[rev-vdW-DF2] GeSb2S2Te2 (R3m), Pb substituting for Sb (next to 3 S and 3 Te), 1 in 8: substitution energy = -0.41 eV
[DFT-LDA] trigonal InGa2SbBi2 (P3m1, No. 156), substitutional Si on the Ga site (next to 4 Bi), 1-in-8 replacement: substitution energy = 1.08 eV
[rev-vdW-DF2] hexagonal MoSeTe (P-6m2, No. 187), substitutional Sb on the Mo site (next to 6 Te), 1-in-8 replacement (remark: doubtful): substitution energy = 3.01 eV
[PET-MAD-S 1.6 (machine-learned potential)] orthorhombic MgCdZn2O4 (Pmm2, No. 25), substitutional Ga on the Cd site, -3% biaxial strain in the (100) plane ({100} in the parent tetragonal cell), 1/4 doping: substitution energy = -2.08 eV
[DFT-LDA] trigonal NbWS3Te (P3m1, No. 156), substitutional As on the S site (site 1 of 3), 1-in-12 replacement (remark: doubtful: it includes the strain energy of another functional's geometry): substitution energy = 1.94 eV
[DFT (PBE)] 1T-tin disulfide, substitutional Sb on the Sn site, 1-in-9 replacement (remark: doubtful: it includes the strain energy of another functional's geometry): substitution energy = 0.97 eV
[PET-OMAD-S (machine-learned potential)] anti-CdI2-type tantalum hemicarbide, substitutional Mo on the Ta site, 1-in-18 replacement: substitution energy = 0.68 eV
[MS2] monoclinic Si2GeN4 (P2_1/m, No. 11), substitutional O on the N site (site 2 of 4), 1-in-16 replacement (remark: doubtful: it includes the strain energy of another functional's geometry): substitution energy = 0.81 eV
[MACE-MPA-0 (machine-learned potential)] tetragonal Zr2HfGeO8 (I-4, No. 82), substitutional N on the O site (3-fold site), 1-in-16 replacement: substitution energy = 5.16 eV
[DFT-LDA] Ge3Si (P3m1), Ga substituting for Ge (site 2 of 6), 1 in 24: substitution energy = 0.26 eV
[r²SCAN+rVV10] tetragonal copper cobalt tin sulfide (I-42m, No. 121), substitutional Fe on the Co site, 1-in-4 replacement (remark: doubtful: it includes the strain energy of another functional's geometry): substitution energy = -0.04 eV
[PET-OMAD-S+D3(BJ) (machine-learned potential)] monoclinic Sb2SeTe2 (C2/m, No. 12), substitutional I on the Te site (6-fold site), 1-in-12 replacement: substitution energy = -0.44 eV
[MACE-MPA-0 (machine-learned potential)] trigonal Pt3NiAl6 (P3m1, No. 156), substitutional Cu on the Pt site (site 2 of 3), 1-in-9 replacement: substitution energy = 1.87 eV
[PET-MAD-S 1.6 (machine-learned potential)] HfTa2Nb3N6 (Pm), Pb substituting for Nb (site 1 of 3), 1 in 6: substitution energy = 5.65 eV
[DFT (PBE)] tetragonal La2Bi (I4/mmm, No. 139), substitutional Hf on the La site (5-fold site), 1-in-20 replacement: substitution energy = 2.20 eV
[PET-MAD-S 1.6 (machine-learned potential)] tetragonal BaZrAg2Sb4 (P4mm, No. 99), substitutional W on the Zr site, 1-in-4 replacement: substitution energy = 4.89 eV